First-principles data

PBE run on fluorite-type lutetium dihydride (space group Fm-3m, No. 225) finished: electronic density of states near the Fermi level (within about 0.4 eV) = 0.195 states/eV per atom
PBEsol run on CuPt-ordered InGaSb2(11-20) surface, film 11.2 angstroms in thickness finished: average nearest-neighbor distance = 2.683 Å, separation of the film's two opposite outermost atomic planes = 9.755 Å, minimum interatomic distance = 2.631 Å